Computed values

HISS+SOC gives the (001) surface of MgGaAs (C2) (22.5 Å film) (remark: doubtful: the cells may differ in a second way, such as a distortion that only some of them made, so their differences needn't come from the stated change) a calculated band gap of 0.77 eV.
r²SCAN+SOC predicts that a monoclinic Cu1 Ga1 Pt4(100) slab (C2/m) (thickness t = 11.0 Å) has a surface energy γ of 1.81 J m⁻².
HSE06 predicts that rhombohedral Mg1 Mo1 O6 Sc2 (R3) has a calculated largest Eg near the Fermi energy of 2.293 eV, a calculated gap between the highest occupied and lowest unoccupied levels of 1.444 eV and a highest spin magnetic moment among all atomic sites of 1.627 μB.
SCAN+rVV10 gives monoclinic C1 Cr2 Si2 Y2 (C2/m) an electronic density of states near the Fermi level (within about 0.4 eV) of 0.458 states/eV per atom.
LDA gives orthorhombic Ge4 S1 Se3 (Cmc2₁) a hole effective mass mh* harmonically averaged over directions of 0.436 m_0.
PBEsol+D3(BJ) gives hexagonal Ca3 S1 Te2 (P6₃/mmc) a hole effective mass mh* harmonically averaged over directions of 0.318 m_0.
TASK gives an isolated sheet of orthorhombic Cl1 S1 Sc1 (Pmmn) (2-layer slab) an electron band mass of 0.87 m_0.
r²SCAN+rVV10 predicts that Si substituting for P in CsNaCuP (P21/m) (1 in 8) has a net μ_spin per cell of 1 μB and a highest spin magnetic moment among all atomic sites of 0.165 μB.
PBEsol predicts that tetragonal Mn1 Si2 V1 Y1 (I-4m2) (remark: doubtful) has a calculated band gap of 0.00 eV.
WC predicts that a (001) film of Fe2Pd8Au (about 12 Å thick (on the ordered crystal's own axes), with Pt for the outermost Pd) has a work function φ of 4.79 eV.
r²SCAN+rVV10 gives tetragonal Br1 Ca2 Fe1 O3 (P4/nmm) (remark: not the ground state) a magnetization M of 0.67 μB per atom.
PBEsol predicts that tetragonal Ga1 Mo1 O4 (I4₁md) has a K0 of 219 GPa.
HSE06 predicts that a neutral Sn antisite on the Au site (site 2 of 3) in trigonal Au5 Cu3 Sn8 (P-3m1) (supercell size: 48 atoms) has an electronic density of states near the Fermi level (within about 0.4 eV) of 0.321 states/eV per atom.
vdW-DF3-opt1 predicts that cubic Pd3 Te4 (Fd-3m) has an electronic density of states near the Fermi level (within about 0.4 eV) of 0.581 states/eV per atom.
BLYP gives a Ru atom occupying an In lattice site in damiaoite (PtIn₂) (sublattice concentration 1/16) an electronic density of states near the Fermi level (within about 0.4 eV) of 0.428 states/eV per atom.
PBEsol predicts that a (110)-oriented film of Al5 Ni1 Rh2 Ru2 (~8 Å thick) has a unit-cell edge length a of 4.202 Å, a b-axis lattice constant of 14.59 Å, an average nearest-neighbor distance of 2.505 Å and a thickness between the outermost atoms of 6.344 Å.
LDA predicts that a tetragonal Ge1 Ti1 V1(001) slab (I4/mmm) (thickness t = 13.8 Å) has an electronic density of states near the Fermi level (within about 0.2 eV) of 0.835 states/eV per atom.
PBEsol predicts that LaRhAgGa2 (P4/nmm) has a volume per atom of 19.5 Å3/atom.
HSE06+D3(BJ) predicts that a sheet of NbWS3Se (Pm) (1 layer) (remark: doubtful: it includes the strain energy of another functional's geometry) has a formation energy from the elements of -0.88 eV atom⁻¹.
vdW-DF-cx gives a Zr atom occupying a Ti lattice site in L12 TiPt₃ (Pm-3m) (x_Zr = 25%) an electronic density of states near the Fermi level (within about 0.4 eV) of 0.594 states/eV per atom.
PET-OMat-S (machine-learned potential) gives a tetragonal Ni1 Rh4(100) slab (I4/m) (thickness t = 8.8 Å) a surface energy γ of 2.58 J m⁻².
r2SCAN predicts that a tetragonal K2 Nb1 O4 Rb1(100) slab (I-42m) (thickness t = 14.8 Å) has an electron affinity (EA) of 1.86 eV.
r2SCAN gives a (010) film of Sr5Si4 (about 7 Å thick) a work function φ of 3.16 eV.
r2SCAN gives a tetragonal Cu1 Mn1 Ni2(100) slab (I4/mmm) (thickness t = 5.4 Å) a calculated band gap of 0.00 eV.
r2SCAN predicts that CsK2CdF5 (Immm) has a calculated largest Eg near the Fermi energy of 5.153 eV and a calculated gap between the highest occupied and lowest unoccupied levels of 5.153 eV.
PBEsol predicts that rhombohedral C3 Ta3 W1 (R3m) has an electronic density of states near the Fermi level (within about 0.4 eV) of 0.398 states/eV per atom.
r²SCAN+D3(BJ) gives W2Se3Te (P2/m) a unit-cell edge length a of 5.800 Å, a b-axis lattice constant of 3.356 Å and a lattice parameter c of 13.43 Å.
HISS gives cubic F6 Hf1 Mn1 (Fm-3m) a calculated largest Eg near the Fermi energy of 6.827 eV, a calculated gap between the highest occupied and lowest unoccupied levels of 6.827 eV and a highest spin magnetic moment among all atomic sites of 4.491 μB.
optB88-vdW gives a monoclinic Cu1 Sc1 Sr1 Te3(010) slab (P2₁/m) (thickness t = 8.4 Å) (remark: doubtful: it includes the strain energy of another functional's geometry) a surface energy γ of 0.67 J m⁻².
BEEF-vdW gives an Au atom occupying a Co lattice site in tetragonal Al5 Co1 Fe4 (P4/mmm) (sublattice concentration 1/4) (remark: doubtful: it includes the strain energy of another functional's geometry) a substitutional energy of 0.89 eV.
LDA gives an isolated sheet of monoclinic thiodithiazyl dichloride (P2₁) (2-layer slab) a hole effective mass mh* harmonically averaged over directions of 1.933 m_0.
PET-OMat-S (machine-learned potential) predicts that orthorhombic Ge4 Hf1 Mo2 Zr3 (Amm2) has a transverse acoustic velocity vT in polycrystalline form of 3.264 km/s and a Debye temperature ΘD from the average sound velocity of 411.9 K.